Na4Br3F in Pm-3m by LDA -> theoretical energy gap 4.0 eV
zinc-blende ZnS in F-43m by PBEsol (remark: doubtful) -> average lattice thermal conductivity at room temperature 41.23 W/(m K); vs expt.: thermal conductivity = 26.5 W/(m K) (zincblende, 273 K)
K2ScSbTe2S2 in P2/m by r2SCAN -> ΔH_f -1.1 eV atom⁻¹
lithium hexafluoroplumbate(IV) in P-31m by SevenNet-0 (machine-learned potential) -> G_H 24.34 GPa, VRH Young's modulus 60.94 GPa, stiffness matrix element C11 71.13 GPa, stiffness matrix element C12 24.14 GPa, stiffness matrix element C13 26.75 GPa, stiffness matrix element C33 71.32 GPa
Sc2Mn3Ir in R-3m by PBEsol -> electronic DOS in a window of about ±0.2 eV centered on the Fermi energy 1.201 states/eV per atom, spin polarization near the Fermi level 16.76 %, maximum atom-resolved spin moment 0.356 μ_B
SnMgTeO6 in P312 by RPA@r2SCAN -> ΔH_f -1.8 eV atom⁻¹
AlSr2BaO in P4/mmm, on the lattice of BaSr2InO by optB86b-vdW -> theoretical energy gap 0.0 eV
Ga7P3As2Sb2 in R3m by GFN1-xTB (tight binding) -> lowest Γ-point phonon frequency excluding acoustic modes (imaginary reported as negative) 17.07 cm^-1
Al2SiTe in I-42d by r2SCAN -> incompressibility 59 GPa
D03-ordered triiron aluminide, +1% biaxial strain in the (001) plane by r2SCAN -> ρ_calc 6.774 g/cc, mean nearest-neighbor separation 2.494 Å, shortest Fe nearest-neighbour distance 2.494 Å, largest Fe–ligand distance in the first coordination shell 2.494 Å, relative change in the (001) interplanar spacing -3.593 %; vs expt.: unstrained Fe3Al (Fm-3m): density = 6.7 g/cm³
Ac4N2O3 in C2/m by r2SCAN -> ΔH_f -2.5 eV atom⁻¹
CO2 in P42/mnm, at 4 GPa by HSE06+D3 -> lowest Γ-point phonon frequency excluding acoustic modes (imaginary reported as negative) 134.0 cm^-1
AuCs2I in P4/mmm by DD-RSH-CAM -> theoretical energy gap 3.2 eV
PtCuPd4Fe2 in Cmmm by PBEsol+SOC -> electronic DOS in a window of about ±0.4 eV centered on the Fermi energy 0.815 states/eV per atom, maximum atom-resolved spin moment 3.204 μ_B, maximum absolute m_orb over all atomic sites 0.097 μ_B
Mg2Ge2P3As in C2 by PBEsol -> hole effective mass (harmonic mean over directions) 0.241 m_e, G_H 28.78 GPa, VRH Young's modulus 75.28 GPa, ω_max(Γ) of the simulation cell 375.8 cm^-1, ν_VRH 0.308, longitudinal acoustic velocity (polycrystalline average) 5.581 km/s
SrZnPd4 in Cmmm by r2SCAN -> average distance from Pd to its 6 nearest neighbors 2.693 Å
PtMnBr6 in R-3 by r2SCAN+rVV10 -> maximum atom-resolved spin moment 4.480 μ_B
GaAgZn2Ba in I4mm by HSEsol -> electronic DOS in a window of about ±0.4 eV centered on the Fermi energy 0.435 states/eV per atom, stiffness matrix element C11 105.6 GPa, stiffness matrix element C12 10.49 GPa, stiffness matrix element C13 42.79 GPa, stiffness matrix element C33 76.57 GPa, stiffness matrix element C44 21.07 GPa
Au3Rh2IrFe6 in C2/m by vdW-DF-cx (remark: doubtful: it includes the strain energy of another functional's geometry) -> formation energy referenced to the P4/mmm phases of Fe2RhAu and Fe2IrAu -0.935 meV atom⁻¹
Li3H2F in P-3m1 by r2SCAN+D3(BJ)+SOC -> volume 8 A^3/atom
BaCN2 in R-3m, -1% biaxial strain in the (0001) plane by SCAN+rVV10 -> volume 20 A^3/atom
Cu4CdS4Se in R3m by r2SCAN+rVV10 -> electronic DOS in a window of about ±0.2 eV centered on the Fermi energy 0.781 states/eV per atom
AlInMgO4 in R3m, +1% uniaxial strain along [0001] by r2SCAN50 -> theoretical minimum direct energy gap 7.865 eV
Lu3LaN2Se2F2 in Cm, +1% biaxial strain in the (010) plane, other dimensions held by r2SCAN -> static relative permittivity 15
Zn2MgS3 in Pmn2_1 by r2SCAN -> ΔH_f -1.2 eV atom⁻¹
ZnRh2Ru in P4/mmm by mBEEF -> volume 13 A^3/atom
AuCuPt2 in I4/mmm by OFR2 (remark: doubtful: it includes the strain energy of another functional's geometry) -> ΔH_f 0.0 eV atom⁻¹
AlNaSe2 in C2, -1.2% uniaxial strain along [010] by RS-DDH -> theoretical minimum direct energy gap 5.079 eV
SnPbAg2Cl6 in R3 by r2SCAN -> lowest Γ-point phonon frequency excluding acoustic modes (imaginary reported as negative) 35.94 cm^-1, direction-averaged optical dielectric constant 4.026, n_∞ (orientational average) 2.006, optical anisotropy Δn (n_e − n_o) -0.056
KRbBr2F2 in Cmcm, -1.5% biaxial strain in the (100) plane by r2SCAN -> unit cell dimension a 5.643 Å, b lattice parameter 19.22 Å, c-axis length 5.504 Å, ρ_calc 3.586 g/cc, mean nearest-neighbor separation 2.487 Å, shortest F nearest-neighbour distance 2.437 Å
NbSi in P213 by r2SCAN+rVV10 -> electronic DOS in a window of about ±0.2 eV centered on the Fermi energy 0.441 states/eV per atom
SrBa2O3 in Cmcm by r2SCAN+D3(BJ) -> static relative permittivity 19